Relaxed structures from a DFT study of these cases:
- bulk wurtzite Zn0.67Mg0.33O; ordered alloy with zigzag chains of the rarer cation, stress-free
- bulk rock-salt TiC; stress-free
- a shorted capacitor of wurtzite Zn0.67Mg0.33O (0001) between Ti-ended TiC(111) electrodes; 8 cation planes thick, ordered alloy with zigzag chains of the rarer cation, rock-salt TiC strained to fit the film, single domain

They can include metastable forms, forms that only their symmetry keeps from distorting, and reference structures, such as a clean host or a free molecule. Many lattices were held, and may come from another functional. Learned potentials proposed many of the starting structures, and made any amorphous part.

A periodic stack of film and electrode (9 C, 8 Mg, 24 O, 12 Ti and 16 Zn atoms), relaxed in r2SCAN+rVV10 with its third lattice vector free:
69
Lattice="5.6074 0 0 -2.8037 4.8578 0 0.8659 -1.6555 30.2259" pbc="T T T"
O 0.028 0.006 1.92
O 2.805 1.612 1.883
O 0.001 3.258 1.885
Mg 1.888 0.006 2.584
Zn -0.926 1.631 2.564
Zn 1.878 3.239 2.562
O 1.856 -0.001 4.529
O -0.935 1.613 4.514
O 1.869 3.241 4.512
Mg -0.013 -0.003 5.158
Zn 2.803 1.623 5.168
Zn -0.001 3.234 5.167
O 0.008 -0.004 7.108
O 2.806 1.616 7.128
O 0.005 3.238 7.128
Mg 1.87 -0.003 7.735
Zn -0.925 1.611 7.763
Zn 1.878 3.242 7.772
O 1.836 -0.002 9.684
O -0.933 1.6 9.731
O 1.872 3.253 9.744
Zn 2.789 1.594 10.329
Zn -0.023 3.254 10.326
Mg 0.008 0.003 10.396
O 2.773 1.569 12.292
O -0.042 3.272 12.288
O 0.036 0.008 12.376
Zn -0.965 1.651 12.893
Zn 1.843 3.206 12.852
Mg 1.898 -0.008 13.078
O 1.773 3.195 14.791
O 4.561 1.655 14.851
O 1.822 -0.023 15.092
Mg 5.446 -0.007 15.355
Zn 2.775 1.706 15.71
Zn -0.01 3.106 15.716
O 5.396 -0.036 17.317
Mg 1.724 -0.058 17.574
Zn 1.732 3.021 17.6
Zn 4.593 1.658 18.075
O 1.798 -0.018 19.528
O 1.773 3.205 19.565
Ti 5.614 -0.191 20.569
Ti 2.551 1.586 20.568
Ti 0.003 3.352 20.562
C 3.669 -0.012 21.649
C 0.825 1.583 21.646
C 3.662 3.194 21.654
Ti 4.586 1.591 22.89
Ti 1.783 -0.031 22.974
Ti 1.783 3.211 22.976
C 5.522 -0.032 24.12
C 2.716 1.589 24.119
C -0.086 3.209 24.118
Ti 3.658 -0.018 25.26
Ti 0.833 1.59 25.26
Ti 3.659 3.196 25.264
C 1.781 -0.035 26.642
C 4.585 1.592 26.633
C 1.786 3.207 26.643
Ti 5.518 -0.028 27.535
Ti 2.713 1.583 27.536
Ti -0.081 3.209 27.538
O 5.533 -0.053 29.508
O 2.729 1.61 29.508
O -0.112 3.207 29.511
Mg 6.451 -1.651 30.217
Zn 3.652 -0.027 30.173
Zn 0.848 1.583 30.175
